Calculated properties

Within DD-r2SCAN + one-dimensional multiphonon theory with HSE06 coupling, Ge on Al's site in α-Al2O3 [R-3c] (net spin 0 μB at charge +1 and 1 μB at charge 0) (remark: one charge is never the lowest (negative U); from an extrapolated curve; near or past the s-wave limit, so it only shows fast capture; such values missed their lab check badly, and real capture can be far faster) is found to have an electron capture cross-section σ_n at 300 K via direct multiphonon emission, defect charge q = +1 before capture of 3.4e-13 cm².
Li at an interstitial site complexed with a substitutional Au impurity in diamond cubic Si [No. 227] (net spin 3 μB at charge +1 and 2 μB at charge 0) was studied in HSE06 + one-dimensional multiphonon theory (remark: the spin is unsure; such values missed their lab check badly, and real capture can be far faster), where its direct MPE hole capture cross section at 300 K (initial charge 0) equals 5.5e-15 cm², its direct MPE hole capture cross section at 150 K (initial charge 0) equals 3.4e-15 cm², its direct MPE hole capture cross section at 450 K (initial charge 0) equals 7.2e-15 cm², its hole capture coefficient C_p at 300 K by direct multiphonon capture, initial charge state 0 equals 8.5e-08 cm³/s and its E_a of the hole-capture cross-section σ_p(T) around 300 K (initial charge state q = 0) equals 0.02 eV.